Calculated properties

Q: What does r2SCAN give for O solute atom at the [1-10]-axis Σ11 symmetric tilt CSL boundary on the (113) plane of fcc Ir (solute at the most compressed Ir site of the GB, 1 atom per 0.86 nm²) (remark: this method missed its lab check; the solute relaxes over 1 Å off that site)?
A: The E_seg vs. substitutional solute in bulk Ir (E_seg < 0: segregation favored) is -0.01 eV.

Task: estimate the r2SCAN result for Ti at the coincidence interface of Ir(111) with β-Si3N4(0001) (one solute atom per 1.60 nm², matched at 25:3 surface cells, rotated by 30°, Si3N4 strained by 3.2% and 3.2%) (remark: not checked against measurements; an idealized interface, with no sites tried inside the Si3N4).
Answer: ΔE_seg for the most stable segregation site, bulk Ir substitutional reference (negative = attractive) -0.70 eV

Task: estimate the r2SCAN result for P at the coincidence-lattice interface between Ir(111) and Si-terminated 3C-SiC(111) (most stable interstitial site, solute density one per 0.77 nm², cells matched 4:3 at the surfaces, in-plane twist 30°, SiC strains 1.9% and 1.9%) (remark: not checked against measurements; an idealized interface, with no sites tried inside the SiC).
Answer: E_seg vs. substitutional solute in bulk Ir (E_seg < 0: segregation favored) 0.23 eV

Q: What does r2SCAN give for P at the Ir(111)/TaN(0001) coincidence interface with Ta-terminated WC-type TaN (area per solute 1.02 nm², supercell with 16:13 surface cells, rotation angle 13.9°, in-plane strains in TaN of 2.7% and 2.7%) (remark: not checked against measurements; an idealized interface, with no sites tried inside the TaN)?
A: The ΔE_seg for the most stable segregation site, bulk Ir substitutional reference (negative = attractive) is -1.22 eV.

Task: estimate the RPBE result for Cl at the Ir(111)/α-Al2O3(0001) coincidence interface with Al-terminated α-Al2O3 (area per solute 0.77 nm², supercell with 3:1 surface cells, rotation angle 30°, in-plane strains in Al2O3 of -1.1% and -1.1%) (remark: not checked against measurements; an idealized interface, with no sites tried inside the Al2O3; the cell's two interfaces act on each other across the thin layer).
Answer: ΔE_seg for the most stable segregation site, bulk Ir substitutional reference (negative = attractive) -2.08 eV

Task: estimate the r2SCAN result for Cu at the Ir/TiN coincidence phase boundary with (111) planes facing each other and Ti-terminated TiN (solute at the most open of the Ir sites, 1.02 nm² of interface per solute, matching 16:13 surface unit cells, rotated 13.9°, TiN at 0.8% and 0.8% strain) (remark: not checked against measurements; an idealized interface, with no sites tried inside the TiN).
Answer: E_seg vs. substitutional solute in bulk Ir (E_seg < 0: segregation favored) 0.08 eV

Q: What does r2SCAN give for Ti segregant at the O-terminated Ir(111)/SiO2(0001) coincidence interface (SiO2 as α-quartz) (most stable interstitial site, solute density one per 0.83 nm², cells matched 13:4 at the surfaces, in-plane twist 13.9°, SiO2 strains -0.4% and -0.4%) (remark: not checked against measurements; an idealized interface, with no sites tried inside the SiO2; the partner has distorted)?
A: The E_seg vs. substitutional solute in bulk Ir (E_seg < 0: segregation favored) is -2.92 eV.

Q: What does PBEsol give for sulfur segregated at the Ir(111)∥Ti(0001) coincidence interface (Γ = 1/1.02 atoms/nm², 16:13 interface supercell, twisted by 13.9°, Ti lattice strained 2.7% and 2.7%) (remark: not checked against measurements; an idealized interface, with no sites tried inside the Ti; the interface's composition is only metastable; a lower structure may exist; a lower, rearranged form isn't counted)?
A: The ΔE_seg for the most stable segregation site, bulk Ir substitutional reference (negative = attractive) is -1.57 eV.

Task: estimate the RPBE+D4 result for sulfur at the coincidence interface joining Ir(111) to a graphene bilayer (one solute atom in 0.83 nm², cells matched 13:16 at the surfaces, in-plane twist 13.9°, graphene strains -0.5% and -0.5%) (remark: not checked against measurements; an idealized interface, with no sites tried inside the graphene).
Answer: ΔE_seg for the most stable segregation site, bulk Ir substitutional reference (negative = attractive) -3.39 eV

Task: estimate the r2SCAN result for S at the coincidence interface of Ir(111) with bcc Ta(110) (substituting on the most open Ir site, one solute atom per 0.77 nm², matched at 6:5 surface cells, rotated by 19.5°, Ta strained by 0.8% and -1.3%) (remark: not checked against measurements; an idealized interface, with no sites tried inside the Ta).
Answer: E_seg vs. substitutional solute in bulk Ir (E_seg < 0: segregation favored) -1.16 eV